spinel Fe2GeO4 | r²SCAN+U | E_f -1.72 eV/atom